DFT results

At the GGA-PBEsol level, a (0 0 1)-oriented ordered YAs0.2Sb0.8 surface [#139] (15.1 Å slab) shows a density of states within about 0.2 eV of the Fermi level of 0.140 states/eV per atom.
At the r²SCAN+SOC level, the Pd-Au-In compound PdAuIn2 [#123] shows a density of states within about 0.2 eV of the Fermi level of 0.261 states/eV per atom and a mean Fermi velocity of 9.938 10⁵ m/s.
According to LDA, a (110)-oriented film of ruthenium boride (RuB2) (thickness ≈ 7 Å, Al substituted for the outermost B) has a density of states within about 0.2 eV of the Fermi level of 0.215 states/eV per atom.
At the HSE level, the (1 0 1) surface of Mg-Hf-Ir compound MgHf2Ir3 [#123] (12.0 Å slab) shows a density of states within about 0.2 eV of the Fermi level of 0.295 states/eV per atom.